Computed values

compound, space group, method, PDOS(EF) of gadolinium 5d orbitals per eV per atom of Gd, PDOS(EF) of gadolinium 4f orbitals per eV per atom of Gd, PDOS(EF) of palladium 4d orbitals per eV per atom of Pd, PDOS(EF) of germanium 4s orbitals per eV per atom of Ge, PDOS(EF) of germanium 4p orbitals per eV per atom of Ge
tetragonal GdPd₂Ge₂, "I4/mmm, No. 139", r²SCAN, 0.69, 0.047, 0.34, 0.047, 0.35